Calculated properties

Crystal & Space group & Functional & Formation energy per atom [eV per atom] & experiment \\
\hline
Ni$_{3}$GeSi$_{5}$ & P-3m1 & r²SCAN & -0.30 & - \\
Ba$_{2}$PtSe & P6$_{3}$/mmc & r²SCAN+rVV10 & -1.54 & - \\
Y$_{2}$Zr$_{7}$N$_{10}$ & P6$_{3}$/mmc & r²SCAN & -1.82 & - \\
Mg$_{3}$Pd$_{2}$Te & I4/mmm & r²SCAN & -0.68 & - \\
CaCu$_{2}$O$_{4}$ & I4$_{1}$/a & r²SCAN & -1.50 & - \\
Cs$_{2}$TlBiS$_{3}$ & P-1 & r²SCAN+rVV10 & -0.88 & - \\
Ca6Au2Si9 & Fmm2 & r²SCAN & -0.60 & - \\
CsIr$_{10}$Zn$_{4}$Al$_{4}$As$_{2}$ & P4/mmm & r²SCAN & -0.58 & - \\
GeSb7Te4 & P-3m1 & r²SCAN+rVV10 & 0.02 & - \\
Co$_{2}$(SeO$_{3}$)(TeO$_{3}$) & R3 & r²SCAN+U+rVV10 & -1.14 & - \\
tetragonal barium titanium oxide & P4mm & HSE06 & -3.23 & formation enthalpy = -3.4405 eV/atom (298 K) \\
Mg$_{15}$Zn$_{4}$O$_{19}$ & C2/m & HSE06 & -2.51 & - \\